At the r²SCAN level, (11-20) cleavage of Zr (space group P6_3/mmc, hexagonal) (cleaved between atomic layers spaced 1.62 Å apart) (remark: r2SCAN probably overstates the clean faces' magnetism) shows a maximum local magnetic moment at a rigid opening of 1.05 Å of 0.14 μB, a maximum local magnetic moment at a rigid opening of 1.4 Å of 0.23 μB, a maximum local magnetic moment at a rigid opening of 1.9 Å of 0.32 μB, a maximum local magnetic moment at a rigid opening of 2.6 Å of 0.34 μB, a maximum local magnetic moment at a rigid opening of 3.6 Å of 0.33 μB and a maximum local magnetic moment at large rigid separation of 0.31 μB.